Computed values

When bis(ethylbenzene)molybdenum adsorbed on a full inhibitor layer of pyridine (bound by pyridine → C5H4N* + ½ H2; 4.6 per nm²), less one molecule per cell, on bare (110) face of molybdenum (1.54 nm² cell) is calculated with optB88-vdW//r2SCAN+rVV10 (remark: not checked against measurements; a structure isn't fully relaxed), the molecular adsorption energy (negative if bound) is -0.81 eV. We ran r2SCAN+rVV10 on (dimethylamino)dimethyl(octyl)silane adsorbed on bare W(110) (1.48 nm² cell) (remark: crowded by its periodic images) and found that its molecular adsorption energy (negative if bound) is -2.25 eV. When hexanethiol adsorbed on amorphous Si3N4, surface groups: 4.3 NH2/nm² + 4.3 NH/nm² (1.16 nm² cell) is calculated with r2SCAN+rVV10 (remark: not checked against measurements; one patch of a glass that a learned potential made; the slab has a lower form), the molecular adsorption energy (negative if bound) is -0.86 eV. When dichlorobis(cyclopentadienyl)hafnium adsorbed on a full inhibitor layer of acetic acid (bound by AcOH + OH* → C2H3O2* + H2O; 6.7 per nm²), less one molecule per cell, on a-HfO2 with a surface OH coverage of 6.7 per nm² (1.19 nm² cell) is calculated with optB88-vdW//r2SCAN+rVV10 (remark: not checked against measurements; a better pose may have been missed; one patch of a glass that a learned potential made), the molecular adsorption energy (negative if bound) is -0.97 eV. We ran r2SCAN+rVV10 on trimethoxy(propyl)silane adsorbed on a-SiO2 with a surface OH coverage of 4.1 per nm² (1.45 nm² cell) (remark: not checked against measurements; one patch of a glass that a learned potential made; the slab has a lower form) and found that its molecular adsorption energy (negative if bound) is -1.42 eV. We ran rev-vdW-DF2//r2SCAN+rVV10 on (2,4-dimethylpentadienyl)(ethylcyclopentadienyl)ruthenium adsorbed on a full inhibitor layer of acetic acid (bound by AcOH → C2H3O2* + ½ H2; 7.6 per nm²), less one molecule per cell, on bare (0001) face of ruthenium (1.57 nm² cell) (remark: not checked against measurements) and found that its molecular adsorption energy (negative if bound) is -0.46 eV. We ran rev-vdW-DF2//r2SCAN+rVV10 on bis(ethylbenzene)molybdenum adsorbed on a full inhibitor layer of butylphosphonic acid (bound by BuPO3H2 + OH* → PC4H10O3* + H2O; 5.4 per nm²) on amorphous Al2O3 with 7.2 OH per nm² (1.11 nm² cell) (remark: not checked against measurements; crowded by its periodic images; one patch of a glass that a learned potential made; the reference layer relaxed to a lower form; the slab has a lower form) and found that its molecular adsorption energy (negative if bound) is -0.70 eV. We ran optB88-vdW//r2SCAN+rVV10 on WCl5 adsorbed on bare (111) face of copper (0.88 nm² cell) (remark: not checked against measurements) and found that its molecular adsorption energy (negative if bound) is -1.93 eV.